Simulation summary

* Fe3 Ga1 Si2 [P$\bar{3}$m1, #164]: r2SCAN meta-GGA crystallographic density D$_{x}$ 7.66 g/cm³, decomposition energy (negative if stable) 105 meV/atom, cohesive energy 4.48 eV atom⁻¹, density of states at the Fermi level 0.37 per eV per atom
* Pd23 Rh1 Sb12 Te12 [R3, #146]: r2SCAN meta-GGA crystallographic density D$_{x}$ 9.05 g/cm³, decomposition energy (negative if stable) 17 meV/atom, cohesive energy 3.68 eV atom⁻¹, density of states at the Fermi level 0.49 per eV per atom
* Hf1 Pd5 [Cmmm, #65]: r2SCAN meta-GGA crystallographic density D$_{x}$ 12.65 g/cm³, decomposition energy (negative if stable) -16 meV/atom, cohesive energy 5.13 eV atom⁻¹, density of states at the Fermi level 0.29 per eV per atom
* B2 Ru3 Tm1 [P6/mmm, #191]: r2SCAN meta-GGA crystallographic density D$_{x}$ 10.61 g/cm³, decomposition energy (negative if stable) 28 meV/atom, density of states at the Fermi level 0.59 per eV per atom